First-principles data

1. Pb8 Sc3 Zr5 (#8): MS-B86bl density of states N(E) averaged over approximately EF ± 0.4 eV 0.503 states/eV per atom
2. Cu2 La1 O4 S2 Sb2 (#69), point defect Mn_Cu, 1 out of 6: r²SCAN+rVV10 density of states N(E) averaged over approximately EF ± 0.4 eV 0.265 states/eV per atom, degree of spin polarisation around EF 41.04 %, total spin magnetic moment of the cell 3.066 Bohr magnetons, largest local magnetic moment (spin contribution) 3.831 Bohr magnetons
3. Al3 Pd2 Y1 (#191): v2-sregTM density of states N(E) averaged over approximately EF ± 0.4 eV 0.418 states/eV per atom
4. Fe3 Pd3 Pt2 (#115): WC density of states N(E) averaged over approximately EF ± 0.4 eV 0.927 states/eV per atom, degree of spin polarisation around EF -40.24 %, largest local magnetic moment (spin contribution) 3.034 Bohr magnetons
5. La1 Mg1 Ni4 (#216): DFT (LDA) density of states N(E) averaged over approximately EF ± 0.4 eV 0.831 states/eV per atom
6. B11 TiAg (P4/nmm), Ni substituting for Ag, 6.25% Ni: DFT-PBEsol density of states N(E) averaged over approximately EF ± 0.4 eV 0.585 states/eV per atom
7. Ir1 O6 Pd1 Sr2 (#2), point defect V_Sr×, calculated in a cell of 30 atoms: r²SCAN+D3(BJ) density of states N(E) averaged over approximately EF ± 0.4 eV 0.348 states/eV per atom, degree of spin polarisation around EF 52.14 %, total spin magnetic moment of the cell 6.988 Bohr magnetons, largest local magnetic moment (spin contribution) 0.992 Bohr magnetons
8. TaTi2C2Si (P-3m1), neutral N interstitial, 48-atom cell: HSEsol density of states N(E) averaged over approximately EF ± 0.4 eV 0.215 states/eV per atom
9. Cu3 La2 Pt1 (#69), point defect Au_Pt, 1 out of 6: hybrid DFT (HSE06) density of states N(E) averaged over approximately EF ± 0.4 eV 0.522 states/eV per atom
10. N6 Nb1 Ti2 Zr3 (#156), vanadium at the niobium position, 1 out of 4: DFT (r2SCAN) density of states N(E) averaged over approximately EF ± 0.4 eV 0.371 states/eV per atom, degree of spin polarisation around EF 0.76 %, total spin magnetic moment of the cell 1.175 Bohr magnetons, largest local magnetic moment (spin contribution) 1.688 Bohr magnetons
11. Al1 V3 Zr2 (#166), point defect Sn_Al, 1 out of 4: GAM density of states N(E) averaged over approximately EF ± 0.4 eV 1.632 states/eV per atom
12. Pt3 Si1 (#62), point defect Au_Pt (10-fold site), doped with 8.33% gold: r²SCAN+SOC density of states N(E) averaged over approximately EF ± 0.4 eV 0.316 states/eV per atom